formula & space group & functional & result \\
\hline
Rb2SrUTe4 & P2/m, #10 & r²SCAN+rVV10 & saturation magnetic polarisation Js 0.074 T \\
CaRh3O4 & Pm-3n, #223 & DFT (r2SCAN) & saturation magnetic polarisation Js 0.14 T; Fermi-level spin polarization -56 % \\
Sr2HgNpS5 & Cmc21 & r²SCAN+rVV10 & saturation magnetic polarisation Js 0.16 T \\
Ba3MgGa3 & P63/mmc, #194 & DFT (r2SCAN) & saturation magnetic polarisation Js 0.027 T; Fermi-level spin polarization 18 % \\
Eu(NH3)2(BH4)2 & Pbcn, #60 & r²SCAN+rVV10 & saturation magnetic polarisation Js 0.49 T \\
Mn6ZnGeN2 & P4/mmm, #123 & DFT (r2SCAN) & saturation magnetic polarisation Js 0.012 T; Fermi-level spin polarization 6 % \\
Cr4InGeC2 & P-6m2, #187 & DFT (r2SCAN) & saturation magnetic polarisation Js 0.023 T; Fermi-level spin polarization 0.0 % \\
TlPuH2Cl8 & P-1, #2 & r²SCAN+rVV10 & saturation magnetic polarisation Js 0.11 T \\